BaSrAsI [R3m, no. 160] by optB88-vdW (remark: without LO-TO splitting) -> highest zone-center phonon 148 cm⁻¹